First-principles data

- rhombohedral Cd1 Mg1 S2 (space group #160), uniaxially strained by +0.5% along [0001]: evGW0@r²SCAN calculated minimum direct band gap 3.459 eV
- monoclinic As2 Ca4 Mg1 P2 Zn1 (space group #8): LDA+U m$_h$* (harmonic average over directions) 0.431 m0